Computed values

| Formula | Space group | Functional | Remark | Result |
|---|---|---|---|---|
| orthorhombic HfTi5Ga6 | No. 71 | DFT (r2SCAN) | - | density of states at the Fermi level 0.62 per eV per atom |
| orthorhombic Si2Te | No. 63 | r2SCAN+rVV10 | - | silicon 3p occupation number per atom 2.7; tellurium 5s occupation number per atom 1.8; occupied Te 5s band center relative to the Fermi level -11.71 eV; tellurium 5p occupation number per atom 4.2; occupied Te 5p band center relative to the Fermi level -3.29 eV |
| CuCoS2 | R-3m | DFT (r2SCAN) | - | r2SCAN-calculated gap in the absence of spin-orbit effects 0.56 eV |
| monoclinic Ba3Fe2Ta6O21 | No. 15 | r2SCAN+U | - | E above hull 17 meV atom⁻¹; crystal density 7.47 g/cm3; formation enthalpy with spin-orbit coupling -3.100 eV atom⁻¹ |
| C10H11NO3S | P-1 | r2SCAN+rVV10 | - | theoretical band-gap energy 2.7 eV |
| tetragonal Cs5AgI4 | No. 139 | hybrid DFT (HSE06) | - | theoretical Eg (direct) 2.10 eV; theoretical Eg (with SOC) 2.09 eV; theoretical direct gap Eg,dir with spin-orbit coupling included 2.09 eV |
| monoclinic Ta2NbSe4 | No. 12 | DFT (r2SCAN) | metallic, and in good metals electrons carry most of the heat | bulk modulus divided by modulus of rigidity 1.64; longitudinal sound velocity 4.35 km/s; transverse elastic wave velocity vt 2.53 km/s; Debye-averaged speed of sound 2.80 km/s; Debye temperature 306 K; minimum lattice contribution to the thermal conductivity 0.70 W/mK |
| C12H23NO4 | Cc | r2SCAN+rVV10 | - | mean atoms-in-molecules (AIM) charge on C 0.34 e; mean atoms-in-molecules (AIM) charge on H 0.09 e; mean atoms-in-molecules (AIM) charge on O -1.27 e; mean atoms-in-molecules (AIM) charge on N -1.14 e |